First-principles data

Calculations on stannite Cu₂CdSiTe₄ [I4̄2m, #121] (-3% uniaxial strain parallel to [100]) with HSE06 yield a frequency of the lowest Γ-point optical mode (negative values denote imaginary frequencies) of 44.22 cm⁻¹.